crystal  space group  theory  shear modulus [GPa]  Young's modulus [GPa]  experimental value
Ca2Ru2O7  Fd-3m  DFT-r2SCAN  95  240  -
BeGaSiN3  Cc  DFT-r2SCAN  155  377  -
Ir10Cu2Au18Be10Al5  I4/m  DFT-r2SCAN  62  167  -
ordered Ni2Sn0.5Ge0.5  P2_1/m  DFT-r2SCAN  46  126  -
MgHg10TcTe4S8  P1  r2SCAN+rVV10  12  34  -
V2WAu2C2  P6_3/mmc  DFT-r2SCAN  85  225  -
Mg2SiO4  Fd-3m  DFT-r2SCAN  131  321  shear modulus 119 GPa (ringwoodite); Mg2SiO4 (forsterite, Pnma): Young's modulus 201.39 GPa
Ca12TcIr11  P-31m  DFT-r2SCAN  35  92  -
Hf2Ta2Cu2Ge2Si4SeS  P4/nmm  DFT-r2SCAN  79  191  -
CeFe2P2  I4/mmm  DFT-PBEsol  91  222  -
CoRhGe2  Pmc2_1  DFT-r2SCAN  87  222  -
Cs2Cu2TiSnO6  P2_1/m  r2SCAN+rVV10  14  37  -
ordered Hg0.2Zn0.8Te0.2Se0.8  Imm2  r2SCAN+rVV10  25  65  -
WSi2N4  R3m  r2SCAN+rVV10  102  247  -
fergusonite GdNbO4  -  DFT-r2SCAN  59  156  -
TlCrReO8  P-3  r2SCAN+rVV10  11  28  -
Mg6Sn7O20  P-1  DFT-r2SCAN  80  204  -
Ti2Ge  Pnma  DFT-r2SCAN  73  184  -
ordered LiBaMgAlGe0.5Si0.5N4  P-4  DFT-r2SCAN  73  181  -
AcRu2Ge2  I4/mmm  DFT-PBEsol  66  166  -
ordered Al2CSe0.5S0.5  I-4  DFT-r2SCAN  71  177  -
Cd2ZnBeSe4  I-4  DFT-r2SCAN  25  67  -
Cs2SnF4  Cmcm  DFT-r2SCAN  8  19  -
LaIr2O6  P-31m  DFT-r2SCAN  43  119  -